crystal & symmetry & system & functional & remark & result \\
\hline
ordered In$_{0.2}$Al$_{0.8}$P$_{0.8}$Sb$_{0.2}$ & R3m & - & optB86b-vdW & doubtful: it includes the strain energy of another functional's geometry & formation energy -0.4 eV/atom \\
D03 Fe$_3$Ga & - & at 2 GPa & HISS & doubtful: the result may have an error that comes from the set-up or the analysis & lowest optical phonon at the zone centre (negative if imaginary) -343.4 cm⁻¹ \\
ordered Mg$_{0.25}$Cd$_{0.75}$Se$_{0.5}$S$_{0.5}$ & Cmm2 & - & WC & - & hole mass (harmonic mean over directions) 0.337 m_e; highest zone-centre vibration of the computed cell 331.3 cm⁻¹ \\
ordered In$_{0.25}$Ga$_{0.25}$Al$_{0.5}$N & R$\bar{3}$m & +1% equibiaxial strain in (0001) & r2SCAN meta-GGA & - & strain normal to the (0001) plane -0.298 % \\
Ba$_6$GeO$_8$ & Fm$\bar{3}$m & - & DFT (PBEsol) & doubtful & static dielectric constant 37 \\
ordered In$_{0.2}$Ga$_{0.8}$P$_{0.4}$Sb$_{0.6}$ & R3m & in the InGa$_4$P$_2$As$_3$ lattice & DFT (PBEsol) & - & lowest optical phonon at the zone centre (negative if imaginary) 16.11 cm⁻¹ \\
C$_4$Si$_2$Ti$_3$V$_3$ & P3m1 & - & DFT (PBEsol) & without LO-TO splitting & highest zone-center phonon frequency 718 cm-1 \\
rutile tin dioxide & - & [001]–[110] shear strain: +1.2% & r2SCAN meta-GGA & - & energy relative to the unstrained cell 0.541 meV/atom; shear stress 1.194 GPa \\
YGaN$_2$ (yttrium gallium nitride) & I$\bar{4}$2d & - & DFT-LDA & doubtful & mean electron effective mass 0.61 m_e \\
CuPtCd$_4$ intermetallic & P4/mmm & - & DFT (PBEsol) & - & volume 20 Å³/atom \\
BO$_4$V & I4$_1$/amd & in the BTaO$_4$ lattice & r2SCAN meta-GGA & - & mean distance to the nearest neighbour 1.584 Å; mean distance from the V site to its 8 nearest neighbours 2.045 Å \\
As$_5$Ga$_4$In$_2$P & Pmm2 & uniaxially strained by -3.6% along [001] & HSE06 hybrid DFT & - & lattice constant a 4.136 Å; lattice constant b 12.40 Å; lattice constant c 5.592 Å; density 5.290 g/cm³; mean distance to the nearest neighbour 2.449 Å; shortest distance from Ga to its first shell of neighbours 2.369 Å \\
AsClSe & P3m1 & -1.5% equibiaxial strain in (0001) & vdW-DF-C09 & without LO-TO splitting & highest zone-center phonon frequency 291 cm-1 \\
Li2CuSb & F-43m & - & r2SCAN meta-GGA & - & volume 16 Å³/atom \\
Sc2SeS & R-3m & - & DFT (PBEsol) & - & longitudinal speed of sound in a polycrystal 6.031 km/s; transverse speed of sound in a polycrystal 3.328 km/s; elastic Debye temperature 418.6 K \\
W$_3$Cr intermetallic & Cmmm & - & r2SCAN meta-GGA & - & lattice constant a 3.111 Å; lattice constant b 4.428 Å; lattice constant c 8.658 Å; density 16.80 g/cm³; mean distance to the nearest neighbour 2.613 Å \\